Calculated properties

Formula  Space group  Case  Functional  Remark  Result
Mg₂O₇Ta₂  No. 12  -1.5% strain along [100], no Poisson relaxation  PBEsol  -  CBM effective mass 1.67 m_e
C₃MoTaTi₂  No. 2  P1̄ configuration, 80% heteroatomic pairs  r2SCAN+D3(BJ)-ATM  doubtful: it includes the strain energy of another functional's geometry  formation enthalpy -0.75 eV atom⁻¹
TaAl2  P6422  -  rev-vdW-DF2  doubtful: it includes the strain energy of another functional's geometry  formation enthalpy -0.04 eV atom⁻¹
Se₈Sn₃Ti  -  freestanding sheet, uniaxial ΔL/L0 = +1.5% along the in-plane direction orthogonal to a shortest lattice vector  PET-OMAD-S (machine-learned potential)  -  energy relative to the unstrained structure 1.462 meV atom⁻¹; uniaxial stress (tension positive) 0.761 N/m
MnAu6Li  C2/m  -  PBEsol  -  formation enthalpy -0.20 eV atom⁻¹
SnWO5  C2  +3% uniaxial strain along [010], other dimensions held  GW (G0W0 from HSE06)  -  calculated bandgap 4.41 eV
Ge6SnSe8  R-3  +3.6% shear strain between [1-100] and [0001]  LAK  doubtful  hole effective mass (harmonic mean over directions) 0.949 m_e
Cl₆In₂RbTi  No. 146  -  PBEsol+DMFT  -  long-time d-shell moment in the paramagnet (maximum over sites) 1.000 Bohr magnetons; maximum short-time (τ = 0) d-shell moment 1.394 Bohr magnetons